First-principles data

We ran r2SCAN on ZrNbSnC (No. 164) and found that its volume is 17 Å³/atom.

We ran r2SCAN on skutterudite NiSb3 and found that its states at Fermi level with spin-orbit coupling is 0.64 per eV per atom.

We ran r2SCAN on MgHfZnSn (Pmmm) and found that its wavelength (dip in reflectance) is 720 nm and its reflectance (dip in reflectance) is 50 %.

We ran r2SCAN on Tl2Ba2O5 (No. 62) and found that its distance to the next valence band is 0.33 eV.